DFT results

r²SCAN+rVV10 gives the reaction N-H* + GaMe3 → N-GaMe2* + CH4 (first ligand exchange) on NH₂-terminated α-cristobalite SiO₂(101) (4.9 groups per nm²) (A_cell = 1.63 nm²) (remark: the surface is metastable, as it has a lower form) a length of the new Ga-N bond in the product of 1.85 Å.